Calculations on the (111) surface of In4SbAs3 (space group P-43m) (ending in 3 In over In) with r2SCAN+rVV10 yield an E_vac − EF of 3.85 eV.